Simulation summary

With a learned potential, on slabs that it relaxed and DFT didn't, we obtain for BaSb2O6 in P-31m a weighted surface energy ⟨γ⟩ from the Wulff construction (slabs optimised with an ML potential, not with DFT) of 1.01 J/m², a surface area share of the dominant form in the equilibrium morphology (slabs relaxed by ML potential, not DFT) of 72 %, a flatness of the Wulff construction from slabs optimized with a machine-learned interatomic potential and not with DFT of 1.25, an elongation of the equilibrium crystal shape from slabs relaxed with a machine-learned potential rather than DFT of 1 and an equilibrium morphology sphericity (slabs optimised by ML potential, not by DFT) of 0.92.